layered perovskite Sr₂Nb₂O₇ [Cmc2₁, no. 36], ε_[001] = -0.8%, uniaxial | DFT-PBEsol (remark: doubtful) | hole mass (harmonic mean over directions) 1.849 m_e